{"compound": "TlBiFeO3Br", "space_group": "P4/nmm", "method": "r2SCAN+U+rVV10", "maximum magnetic moment on an individual atom [μ_B]": 3.64, "μ_0M_s [T]": 0.00, "E(lowest non-FM order) − E(FM) [meV per magnetic atom]": -96}
{"compound": "monoclinic NaB2F7", "space_group": "C2/c", "method": "r²SCAN", "magnetization M [μ_B/atom]": 0.00}